First-principles data

V2PdAg (P4/mmm)
functional: DFT-LDA
density of states within about 0.2 eV of the Fermi energy: 1.013 states/eV per atom
average electron speed at the Fermi level: 3.001 10⁵ m/s

C24H12B2N4S4 (P-1), at 2 gigapascals
functional: HSE06+D3(BJ)
remark: without LO-TO splitting
top zone-centre optical mode: 3260 cm⁻¹